Compound & Symmetry & Functional & Bulk modulus [GPa] \\
\hline
AgInSbS$_{4}$ & Imma & PET-OMat-S (machine-learned potential) & 58 \\
CoPtCu2 & I-4m2 & MACE-MPA-0 (machine-learned potential) & 164 \\